LiCaSn (space group P-6m2) by PBEsol+SOC → plasma frequency ωp 2.4 eV, rms Fermi velocity 0.39 ×10⁶ m/s, Allen–Dynes logarithmically averaged phonon energy 13 meV, α²F(ω)/ω-weighted RMS phonon energy 19 meV, Eliashberg function moment 2∫ω α²F(ω) dω 99 meV², median phonon energy weighted by α²F(ω)/ω 12 meV